With DFT-PBEsol, we obtain for Pb incorporated on the In sublattice (site 2 of 2) in In<sub>2</sub>Al<sub>4</sub>N<sub>5</sub>As (No. 156) (on 1 of 8 sublattice sites) (remark: doubtful) a net spin magnetization integrated over the cell of 0.125 μB and a highest spin moment of any atom of 0.041 μB.
With DFT-PBEsol, we obtain for a neutral Ga self-interstitial in Au<sub>3</sub>GaAl<sub>2</sub> (No. 11) (simulation box of 24 atoms) an electronic DOS in a window of about ±0.4 eV centered on the Fermi energy of 0.229 states/eV per atom.
Calculations on the (110) surface plane of Co<sub>2</sub>Ni<sub>3</sub> (No. 139) (5.2 Å slab) with hybrid DFT (HSE06) (remark: doubtful: the run may have ended in a false, metastable or unconverged electronic or spin state) yield a net magnetic moment μ of 1.33 μB/atom.
With DFT (r2SCAN), we obtain for Ra2LuSbO6 (Fm-3m) an E<sub>f</sub> of -2.88 eV/atom.
Calculations on the (001) surface of GdNbO4 (I41/a) (11.0 Å film) with HSEsol yield a net magnetic moment μ of 1.17 μB/atom.
Calculations on a film, in (100) orientation, of manganese aluminum (MnAl) (film thickness ~8 Å, plane indexed on the ordered lattice, Sn replacing the outermost Al atoms) with MS-PBEl yield a net magnetic moment μ of 1.34 μB/atom.
Calculations on Co incorporated on the Sn sublattice in černýite (copper cadmium tin sulphide) (on 1 of 4 sublattice sites) with DFT (r2SCAN) (remark: doubtful: the moment doesn't fit the electron count, so bands are partly filled on this k-mesh) yield a net spin magnetization integrated over the cell of 2.111 μB and a highest spin moment of any atom of 2.168 μB.
Calculations on I incorporated on the Te sublattice in LuAgTe<sub>2</sub> (No. 164) (on 1 of 18 sublattice sites) with mBEEF (remark: doubtful: it includes the strain energy of another functional's geometry) yield a substitution energy E<sub>sub</sub> of 0.61 eV.
Calculations on the (11-20) surface of Sc4Pt2CuZn (R-3m) (11.5 Å film) with r2SCAN+SOC yield a calculated E<sub>g</sub> of 0.00 eV.
With DFT-PBEsol, we obtain for Na<sub>3</sub>Sr<sub>2</sub>CaSb<sub>2</sub>Bi (No. 38) a lowest optical-branch frequency at the BZ center (negative for an imaginary mode) of 64.68 cm-1.
Calculations on La<sub>2</sub>Rh<sub>2</sub>Pd<sub>4</sub>B (No. 123) with r2SCAN+SOC yield an electronic DOS in a window of about ±0.4 eV centered on the Fermi energy of 0.190 states/eV per atom.
With hybrid DFT (HSE06), we obtain for HfScNi2Al10 (I4/mmm) a calculated E<sub>g</sub> of 0.00 eV.
Calculations on Ca incorporated on the La sublattice in La<sub>2</sub>Pt<sub>4</sub>Ga<sub>3</sub>Al (No. 115) (on 1 of 8 sublattice sites) with hybrid DFT (HSE06) yield an electronic DOS in a window of about ±0.4 eV centered on the Fermi energy of 0.485 states/eV per atom.
With DFT (r2SCAN), we obtain for C substituting for O (next to 2 Ag) in Ba2AgO3 (Immm) (1 in 15) an electronic DOS in a window of about ±0.4 eV centered on the Fermi energy of 0.247 states/eV per atom.
With SevenNet-l3i5 (machine-learned potential), we obtain for the neutral S vacancy in Pb<sub>4</sub>SSe<sub>3</sub> (No. 44) (32 atoms per supercell, pure elements as reference) an E<sub>form</sub> of 1.87 eV.
Calculations on Ti incorporated on the vanadium sublattice (site 3 of 3) in VWN<sub>2</sub> (No. 156) (on 1 of 12 sublattice sites) with PBEsol+DMFT yield a largest local d moment surviving at long times in the paramagnet of 0.182 μB and a highest instantaneous on-site magnetic moment of the d electrons of 1.734 μB.